Calculated properties

| crystal | symmetry | system | experimental value | theory | remark | result |
|---|---|---|---|---|---|---|
| hexagonal CaBaSi₄ | #191 | - | - | DFT (PBEsol) | - | calculated band-gap energy 0.00 eV |
| WNiAl | Cmmm | - | - | r2SCAN meta-GGA | - | average DOS within approximately ±0.2 eV of the Fermi level 0.586 states/eV per atom |
| Sr4CuAuAs2 | P4/mmm | - | - | HSE06 hybrid DFT | - | conduction-band effective mass 0.16 mₑ |
| NaAu2PO4 | I-42m | - | - | DFT (PBEsol) | - | mean atomic volume 13.3 A^3/atom |
| PdPt4 | C2/m | at 4 GPa | - | vdW-DF-cx | - | mean atomic volume 14.7 A^3/atom |
| monoclinic WSr₃O₆ | #12 | under biaxial strain of +2% in the (010) plane | - | HSE06 hybrid DFT | - | conduction-band effective mass 0.92 mₑ |
| rhombohedral FeTlH₆ | #148 | - | - | SCAN | not the ground state | average DOS within approximately ±0.2 eV of the Fermi level 0.419 states/eV per atom; degree of spin polarisation around EF -71.88 %; largest atomic spin magnetic moment 2.131 Bohr magnetons |
| tetragonal Zn₂MnCaBaAs₂O₂ | #107 | - | - | SevenNet-0 (machine-learned potential) | - | shear modulus (VRH average) 22.82 GPa; VRH Young's modulus 60.54 GPa; c11 106.4 GPa; c12 56.71 GPa; c13 35.12 GPa; c33 73.64 GPa |
| CO2 | P42/mnm | - | CO2 (dry ice, Pa-3): density = 1560 kg/m³ | HSE06+D3 | - | c-axis length 4.817 Å; ρ 1.607 g/cc; mean nearest-neighbor separation 1.162 Å; d_min(O–first shell) 1.162 Å; longest O–X distance (X = first-shell neighbor) 1.162 Å |
| orthorhombic ZnMg₅ | #38 | under biaxial strain of +1% in the (100) plane | - | HSE06 hybrid DFT | - | average DOS within approximately ±0.2 eV of the Fermi level 0.323 states/eV per atom; strain energy 1.242 meV/atom; mean in-plane normal stress in the tension-positive convention 0.879 GPa |
| orthorhombic YIn₂ScN₄ | #25 | - | - | r2SCAN meta-GGA | - | harmonic mean of the directional hole effective masses 1.296 mₑ |
| orthorhombic C₇Br₉N | #43 | - | - | r2SCAN+D3(BJ) | - | mean atomic volume 23.5 A^3/atom |